Calculated properties

With Boltzmann equation in r²SCAN+U, we obtain for BeGeN2 (space group I-42d) (temperature: 300) an average lattice thermal conductivity at 300 K (r2SCAN+U) of 78.87 W/m-K, a lattice thermal conductivity along the least conductive direction at 300 K (BTE, r2SCAN+U) of 74.20 W/m-K, a lattice thermal conductivity anisotropy κ_max/κ_min at 300 K (r2SCAN+U, BTE) of 1.19, an average phonon linewidth-to-frequency ratio at 300 K from the Boltzmann transport equation with r2SCAN+U of 0.20 % and an off-diagonal share of the phonon thermal conductivity at 300 K in an r2SCAN+U BTE calculation of 0.00 %.
Calculations on CdBeS2 (space group Pna21) with an optimally tuned hybrid with spin-orbit coupling yield a theoretical band gap of 4.22 eV.
Calculations on ScV2O6 (space group P21/c) with r²SCAN+U yield a bulk modulus B of 148 GPa.
With r²SCAN+rVV10, we obtain for the (100) surface plane of CrTaO4 (chromium tantalate) (space group I41md, no. 109) a surface energy per unit area of 1.39 J m-2.